First-principles data

| compound | symmetry | case | functional | remark | result |
|---|---|---|---|---|---|
| HfSnO4 | Cmmm | Nb on Hf's site | DD-RSH-CAM | further charges may be stable | trap level Et − Ev (+/0) 3.95 eV; donor ionization energy (+/0) 1.46 eV; acceptor ionization energy (0/-) 5.16 eV; trap depth Ec − Et (0/-) 0.25 eV |
| As1 Ca3 Cl3 | #221 | substitutional C impurity at the As site (C_As) | r²SCAN+rVV10 with HSE06 band edges | - | trap level Et − Ev (+/0) 0.28 eV; donor ionization energy (+/0) 2.45 eV; acceptor ionization energy (0/-) 1.12 eV; trap depth Ec − Et (0/-) 1.61 eV |
| baddeleyite-type HfO2 | - | Sc-Li pair (Sc_Hf–Li_i) | PBE0 | some electrons of Sc_Hf–Li_i(-1) may be the host's own | acceptor ionization energy (0/-) 6.06 eV |
| Mg1 O6 Sr2 Te1 | #12 | Mg vacancy (V_Mg) | DFT-HSE06 | - | trap level Et − Ev (2+/+) 0.65 eV; trap depth Ec − Et (2+/+) 3.93 eV; trap level Et − Ev (+/2-) 0.95 eV; trap depth Ec − Et (+/2-) 3.64 eV |